First-principles data

glassy 87SnO2·9.6In2O3·3.4Al2O3; r2SCAN+rVV10 (remark: a learned potential made the glass); dens.: 6.437 g/cm³; E: 121.259 GPa; average coordination number of the cations: 5.805; mean bond length: 2.072 Å; per-atom formation energy: -1.812 eV per atom
amorphous Hf64La36 oxynitride with 13% N; r2SCAN+rVV10 (remark: a learned potential made the glass); dens.: 8.123 g/cm³; E: 110.115 GPa; average coordination number of the cations: 6.250; mean bond length: 2.258 Å; per-atom formation energy: -3.458 eV per atom
glassy Hf0.4Zr0.4Y0.2O1.405N0.33; r2SCAN+rVV10 (remark: a learned potential made the glass); dens.: 7.196 g/cm³; E: 132.341 GPa; average coordination number of the cations: 6.252; mean bond length: 2.176 Å; per-atom formation energy: -3.313 eV per atom
glassy 34.8Nb2O5·43.5HfO2·10.1Ta2O5·11.6TiO2; r2SCAN+rVV10 (remark: a learned potential made the glass); dens.: 5.943 g/cm³; E: 85.418 GPa; average coordination number of the cations: 5.775; mean bond length: 1.999 Å; per-atom formation energy: -3.127 eV per atom
glassy Si0.88Zr0.12O0.24N1.173; r2SCAN+rVV10 (remark: a learned potential made the glass); mass density ρm: 3.32 g/cm³
glassy 76.5TiO2·14.8Nb2O5·8.6Lu2O3; r2SCAN+rVV10 (remark: a learned potential made the glass); mass density ρm: 4.90 g/cm³
glassy 41.8Al2O3·44SrO·14.2SiO2; r2SCAN+rVV10 (remark: a learned potential made the glass); mass density ρm: 3.40 g/cm³
glassy Ge39As31Te30; r2SCAN+rVV10 (remark: a learned potential made the glass); dens.: 5.309 g/cm³; E: 33.151 GPa; mean coordination: 3.113; mean bond length: 2.572 Å; per-atom formation energy: 0.090 eV per atom
glassy 56.4ZnO·12.3In2O3·10.4Ga2O3·20.9SiO2; r2SCAN+rVV10 (remark: a learned potential made the glass); mass density ρm: 5.12 g/cm³
amorphous Ge49In19Te32; r2SCAN+rVV10 (remark: a learned potential made the glass); mass density ρm: 5.72 g/cm³
glassy Si0.67La0.33O0.937N0.599; r2SCAN+rVV10 (remark: a learned potential made the glass); mass density ρm: 4.24 g/cm³
amorphous Sb49As5Se30Te16; r2SCAN+rVV10 (remark: a learned potential made the glass); dens.: 5.595 g/cm³; E: 22.196 GPa; mean coordination: 2.737; mean bond length: 2.763 Å; per-atom formation energy: -0.058 eV per atom